Simulation summary

Within PBEsol, tetragonal Li2TaSe2 (P-4m2) is found to have an E_f of -0.4 eV atom⁻¹.
hexagonal CaZnGeSb2 (P-6m2) was studied in PET-MAD-S 1.6 (machine-learned potential), where its E_f equals -0.3 eV atom⁻¹.
Within LDA, hexagonal La4CdOS6 (P63mc) (remark: doubtful: it includes the strain energy of another functional's geometry) is found to have an E_f of -2.3 eV atom⁻¹.
hexagonal Ta3Al3C5 (P63/mmc) was studied in PET-OMat-S (machine-learned potential), where its E_f equals -0.3 eV atom⁻¹.